Computed values

We ran G0W0@r2SCAN on BeSiO3 (Ibca) and found that its calculated difference between the direct and fundamental G0W0 band gaps without excitonic effects is 0.00 eV.